DFT results

formula  space group  functional  volume [Å³ per atom]
AgCu2In4  R-3m  r²SCAN  21
HfPd4Zn  F-43m  GGA-PBEsol  16